{"formula": "4-atom Zn cluster on α-cristobalite SiO₂(101) at 4.9 F nm⁻²", "case": "lowest-energy structure lying parallel to the surface", "xc": "r²SCAN+rVV10", "remark": "the flat form may be barely stable, or a saddle; the flat form isn't level", "shortest Zn-Zn distance within the cluster [Å]": 2.66, "shortest distance to a surface F atom [Å]": 3.27, "net Bader charge on the cluster [e]": 0.12, "net Hirshfeld spin moment on the cluster [μB]": 0.0, "adhesion energy against the free cluster frozen in this shape (positive if bound) [eV]": 0.49}
{"formula": "a 5-atom Zn cluster on Mo(110), with half a layer of O in threefold hollows (2×1)", "case": "lowest heaped or upright form", "xc": "r²SCAN+rVV10", "shortest Zn-Zn distance within the cluster [Å]": 2.39, "shortest distance to a surface O atom [Å]": 2.06, "net Bader charge on the cluster [e]": 0.91, "net Hirshfeld spin moment on the cluster [μB]": 0.0, "adhesion energy against the free cluster frozen in this shape (positive if bound) [eV]": 5.90}
{"formula": "a 6-atom Zn cluster on monolayer MoTe2", "case": "lowest heaped or upright form", "xc": "r²SCAN+rVV10", "shortest Zn-Zn distance within the cluster [Å]": 2.52, "shortest distance to a surface Te atom [Å]": 3.01, "net Bader charge on the cluster [e]": 0.23, "net Hirshfeld spin moment on the cluster [μB]": 0.0, "adhesion energy against the free cluster frozen in this shape (positive if bound) [eV]": 1.36}
{"formula": "a 4-atom Zn cluster on β-Si3N4(10-10) with 4.5 NH2 and 4.5 NH per nm²", "case": "lowest heaped or upright form", "xc": "r²SCAN+rVV10", "remark": "may include a change of the surface itself", "shortest Zn-Zn distance within the cluster [Å]": 2.48, "shortest distance to a surface N atom [Å]": 2.18, "net Bader charge on the cluster [e]": -0.05, "net Hirshfeld spin moment on the cluster [μB]": 0.0, "adhesion energy against the free cluster frozen in this shape (positive if bound) [eV]": 1.36}
{"formula": "a 5-atom Zn cluster on Ti(0001)", "case": "lowest heaped or upright form", "xc": "PBEsol", "remark": "the program warned about an electronic state; the slab's magnetism may be an artefact; the heaped form may be barely stable, or a saddle", "shortest Zn-Zn distance within the cluster [Å]": 2.48, "shortest distance to a surface Ti atom [Å]": 2.53, "net Hirshfeld spin moment on the cluster [μB]": 0.0, "adhesion energy against the free cluster frozen in this shape (positive if bound) [eV]": 7.65}
{"formula": "adsorbed zinc cluster of 6 atoms on clean GaN(101̄0)", "case": "lowest-energy structure lying parallel to the surface", "xc": "r²SCAN+rVV10", "shortest Zn-Zn distance within the cluster [Å]": 2.38, "shortest distance to a surface N atom [Å]": 1.98, "net Bader charge on the cluster [e]": 1.50, "net Hirshfeld spin moment on the cluster [μB]": 0.0, "adhesion energy against the free cluster frozen in this shape (positive if bound) [eV]": 7.67}